Simulation summary

* ordered ZnTe0.25Se0.75 (space group R3m), tellurium-on-zinc antisite (TeZn), site 3a at 0 0 0.49: DD-RSH-CAM (remark: further charges may be stable) transition level above valence band (+1/0) 0.24 eV, transition level below conduction band (+1/0) 1.76 eV, transition level above valence band (0/-1) 1.40 eV, transition level below conduction band (0/-1) 0.60 eV, transition level above valence band (-1/-2) 1.65 eV, transition level below conduction band (-1/-2) 0.35 eV
* CaZn3O4 (space group Cm), F on O's site, site 2a at 0.57 0 0.25: r²SCAN with HSE06 band edges transition level above valence band (+1/0) 2.98 eV, transition level below conduction band (+1/0) 0.04 eV
* alpha-Al2O3 (space group R-3c), carbon substituting for aluminum (CAl): PBE0 (remark: the host may rearrange around C_Al(-3)) transition level above valence band (-1/-3) 6.47 eV
* bromellite (BeO), beryllium divacancy (VBe–VBe): HSE06 hybrid DFT (remark: v_Be–v_Be(+2) can rearrange into a lower defect; v_Be–v_Be(+1) can rearrange into a lower defect; the host may rearrange around v_Be–v_Be(+1); v_Be–v_Be can rearrange into a lower defect) transition level above valence band (+2/+1) 0.17 eV, transition level below conduction band (+2/+1) 9.40 eV
* Ca5BaTe6 (space group C2/m), barium-site vacancy (VBa): r²SCAN+rVV10 with HSE06 band edges transition level above valence band (-1/-2) 0.49 eV, transition level below conduction band (-1/-2) 1.77 eV
* AgNbP2O8 (space group C2/m), tungsten substituting for niobium (WNb): DD-RSH-CAM transition level above valence band (+1/0) 2.22 eV, transition level below conduction band (+1/0) 2.75 eV, transition level above valence band (0/-1) 3.67 eV, transition level below conduction band (0/-1) 1.30 eV
* alpha-NaSbS2, sulfur-site vacancy (VS): HSE06 hybrid DFT transition level above valence band (+2/0) 0.39 eV, transition level below conduction band (+2/0) 1.19 eV
* monoclinic ZrO2 (space group P21/c), Al on Zr's site next to a vacancy of O: PBE0 transition level above valence band (+2/+1) 1.07 eV, transition level above valence band (+1/0) 4.61 eV, transition level above valence band (0/-1) 4.94 eV
* wurtzite GaN, iron–sulfur complex (FeGa–SN): HSE06 hybrid DFT transition level above valence band (+1/0) 1.88 eV, transition level below conduction band (+1/0) 1.32 eV
* TiAl4O8 (space group C2/m), native aluminum interstitial (Al_i): r²SCAN with HSE06 band edges (remark: further charges may be stable) transition level above valence band (+3/+2) 2.62 eV, transition level below conduction band (+3/+2) 1.55 eV
* InAlN2 (space group Pna21), O on N's site, site 4a at 0.06 0.6 0.35: HSE06 hybrid DFT transition level above valence band (+1/0) 2.75 eV, transition level below conduction band (+1/0) 0.03 eV
* Nb3Sc11O24 (space group P1), hydrogen interstitial defect (H_i): r²SCAN with HSE06 band edges transition level above valence band (+1/-1) 3.67 eV, transition level below conduction band (+1/-1) 1.13 eV
* wurtzite CdS (space group P63mc), Co on Cd's site: r²SCAN+rVV10 with HSE06 band edges transition level above valence band (+1/0) 0.22 eV, transition level below conduction band (+1/0) 2.01 eV
* SnCdAg2SeS3 (space group Cm), lithium substituting for cadmium (LiCd): HSE06 hybrid DFT transition level above valence band (0/-1) 0.06 eV, transition level below conduction band (0/-1) 1.06 eV
* ordered Ga0.25Al0.75As (space group P-43m), magnesium substituting for gallium (MgGa): DD-RSH-CAM transition level above valence band (0/-1) 0.07 eV, transition level below conduction band (0/-1) 2.04 eV
* baddeleyite-type TiO2 (space group P21/c), Er on Ti's site: HSE06 hybrid DFT (remark: 4f levels left out) transition level above valence band (+1/0) 0.24 eV, transition level below conduction band (+1/0) 3.60 eV, transition level above valence band (0/-1) 0.65 eV, transition level below conduction band (0/-1) 3.19 eV